Simulation summary

With MS-PBEl, we obtain for VGe2 (vanadium digermanide) (I4/mmm) a computed band gap of 0.00 eV.
With rev-vdW-DF2, we obtain for W2Mo2Se3Te5 (Cm) (pressure: 8 GPa) a volume of 20.8 Å³ per atom.